Computed values

1. TiPtBa2O6 (#225): r2SCAN+U volume 12.9 Å³ per atom